First-principles data

B2GP-PLYP-D3(BJ)//ωB97X-D3(BJ) predicts that the gas-phase dissociation Hdmap → CH2NMe2 + CH3CHOH (parent molecule: 1-dimethylamino-2-propanol) (remark: not checked against measurements) has a dissociation energy at 0 K of 3.26 eV.
PBE0-D3(BJ)//ωB97X-D3(BJ) gives the dissociation of gaseous ZnCl2(AsH3) into ZnCl2 and AsH3 (remark: not checked against measurements) a dissociation energy at 0 K of 0.35 eV.
ωB97M-V//ωB97X-D3(BJ) predicts that the gas-phase dissociation ZnMe(hmds) → ZnMe + hmds (hmds: bis(trimethylsilyl)amido) (remark: not checked against measurements) has a dissociation energy at 0 K of 4.07 eV.
ωB97M-V//ωB97X-D3(BJ) gives the gas-phase dissociation HNEtMe → CH3NHCHCH3 + H (parent molecule: ethylmethylamine) (remark: not checked against measurements) a dissociation energy at 0 K of 3.81 eV.
ωB97M-V//ωB97X-D3(BJ) gives the gas-phase dissociation HfCp2F2 → HfCpF2 + Cp (remark: not checked against measurements) a dissociation energy at 0 K of 4.05 eV.
r2SCAN-D4//ωB97X-D3(BJ) predicts that the removal of one bromine atom from an isolated CH2Br molecule to leave CH2 (remark: not checked against measurements) has a dissociation energy at 0 K of 3.40 eV.
PBE0-D3(BJ)//ωB97X-D3(BJ) predicts that the removal of one fluorine atom from an isolated C2F5COF molecule to leave CF3CFCFO (parent molecule: pentafluoropropionyl fluoride) (remark: not checked against measurements) has a dissociation energy at 0 K of 4.38 eV.
PBE0-D3(BJ)//ωB97X-D3(BJ) predicts that the removal of one bromine atom from an isolated SbOBr3 molecule to leave SbOBr2 (remark: not checked against measurements) has a dissociation energy at 0 K of 2.13 eV.
CCSD(T)//ωB97X-D3(BJ) predicts that the removal of one fluorine atom from an isolated GeF(OH)3 molecule to leave Ge(OH)3 (remark: not checked against measurements) has a dissociation energy at 0 K of 5.61 eV.
r2SCAN-D4//ωB97X-D3(BJ) gives the removal of one chlorine atom from an isolated MoSCl4 molecule to leave MoSCl3 (remark: not checked against measurements) a dissociation energy at 0 K of 2.41 eV.
ωB97M-V//ωB97X-D3(BJ) predicts that the gas-phase dissociation MgCl(NHMe) → Mg(NHMe) + Cl (remark: not checked against measurements) has a dissociation energy at 0 K of 4.93 eV.
PBE0-D3(BJ)//ωB97X-D3(BJ) predicts that the gas-phase dissociation GaMe(OSiH3) → GaMe + SiH3O (remark: not checked against measurements) has a dissociation energy at 0 K of 3.09 eV.
r2SCAN-D4//ωB97X-D3(BJ) gives the gas-phase dissociation PdCp(OH) → Pd(OH) + Cp (remark: not checked against measurements; a ground state's spin is unsure) a dissociation energy at 0 K of 2.57 eV.
PBE0-D3(BJ)//ωB97X-D3(BJ) gives the gas-phase dissociation VO(OMe)3 → V(OMe)3 + O (remark: not checked against measurements) a dissociation energy at 0 K of 5.90 eV.
PBE0-D3(BJ)//ωB97X-D3(BJ) predicts that the gas-phase dissociation Cr(OH)2 → Cr(OH) + OH (remark: not checked against measurements) has a dissociation energy at 0 K of 3.97 eV.
B2GP-PLYP-D3(BJ)//ωB97X-D3(BJ) predicts that the gas-phase dissociation [AlMe2(OiPr)]2 → AlMe2(OiPr) + AlMe2(OiPr) (remark: not checked against measurements) has a dissociation energy at 0 K of 2.64 eV.
B2GP-PLYP-D3(BJ)//ωB97X-D3(BJ) predicts that the gas-phase dissociation PHCl → PCl + H (remark: not checked against measurements) has a dissociation energy at 0 K of 2.96 eV.
r2SCAN-D4//ωB97X-D3(BJ) predicts that the gas-phase dissociation GaCl2(OSiH3) → GaCl(OSiH3) + Cl (remark: not checked against measurements) has a dissociation energy at 0 K of 4.12 eV.
PBE0-D3(BJ)//ωB97X-D3(BJ) predicts that the removal of one oxygen atom from an isolated MoO2ClI molecule to leave MoOClI (remark: not checked against measurements) has a dissociation energy at 0 K of 5.82 eV.
CCSD(T)//ωB97X-D3(BJ) gives the dissociation of gaseous GaH2(NH3) into GaH2 and NH3 (remark: not checked against measurements) a dissociation energy at 0 K of 0.70 eV.
PBE0-D3(BJ)//ωB97X-D3(BJ) predicts that the gas-phase dissociation CHCl=CHCl → CHCl + CHCl (parent molecule: (Z)-1,2-dichloroethylene) (remark: not checked against measurements; a ground state's spin is unsure) has a dissociation energy at 0 K of 6.86 eV.
CCSD(T)//ωB97X-D3(BJ) gives the gas-phase dissociation InMe2Et → InMe2 + C2H5 (remark: not checked against measurements) a dissociation energy at 0 K of 2.51 eV.
r2SCAN-D4//ωB97X-D3(BJ) gives the gas-phase dissociation AsH2(SiMe3) → AsH(SiMe3) + H (remark: not checked against measurements) a dissociation energy at 0 K of 3.05 eV.
r2SCAN-D4//ωB97X-D3(BJ) gives the removal of one hydrogen atom from an isolated CrO2H2 molecule to leave CrO2H (remark: not checked against measurements; the double hybrid and the other functionals disagree) a dissociation energy at 0 K of 2.34 eV.
CCSD(T)//ωB97X-D3(BJ) gives the gas-phase dissociation GeMe3(vinyl) → GeMe3 + C2H3 (remark: not checked against measurements) a dissociation energy at 0 K of 3.84 eV.
PBE0-D3(BJ)//ωB97X-D3(BJ) predicts that the gas-phase dissociation Ir(MeCp)2 → Ir(MeCp) + MeCp (remark: not checked against measurements) has a dissociation energy at 0 K of 4.60 eV.
r2SCAN-D4//ωB97X-D3(BJ) predicts that the gas-phase dissociation FeCpH → FeCp + H (remark: not checked against measurements; a ground state's spin is unsure) has a dissociation energy at 0 K of 3.09 eV.
B2GP-PLYP-D3(BJ)//ωB97X-D3(BJ) gives the gas-phase dissociation ZrMeF → ZrF + CH3 (remark: not checked against measurements; a ground state's spin is unsure; spin-contaminated) a dissociation energy at 0 K of 2.92 eV.
B2GP-PLYP-D3(BJ)//ωB97X-D3(BJ) predicts that the gas-phase dissociation ZnMe(NHMe) → ZnMe + NHMe (remark: not checked against measurements) has a dissociation energy at 0 K of 3.24 eV.
r2SCAN-D4//ωB97X-D3(BJ) predicts that the dissociation of gaseous FeI(CO)4 into FeI(CO)3 and CO (remark: not checked against measurements; a ground state's spin is unsure) has a dissociation energy at 0 K of 1.42 eV.
B2GP-PLYP-D3(BJ)//ωB97X-D3(BJ) gives the gas-phase dissociation TaF4(OtBu) → TaF4 + OtBu (remark: not checked against measurements) a dissociation energy at 0 K of 5.01 eV.
PBE0-D3(BJ)//ωB97X-D3(BJ) predicts that the dissociation of gaseous Co(CO)2(NO)(NH3) into Co(CO)2(NO) and NH3 (remark: not checked against measurements) has a dissociation energy at 0 K of 0.97 eV.